Computed values

With r2SCAN+rVV10, we obtain for the etch step (*Si)(*SiH)2SiF + HF(g) + H2O(g) → (*SiH)2SiF2 + *SiH + H2O(g) (HF breaking the Si-Si back bond, with H2O as the proton's relay) on Si(110) with a single hydrogen atom chemisorbed on each first-layer silicon atom (lateral cell size: 1.25 nm²) (remark: the saddle covers only part of the step) a zero-point correction to the activation barrier (from the adsorbed state) of 0.01 eV and a zero-point correction to the transition-state energy (relative to the separated reactants) of 0.17 eV.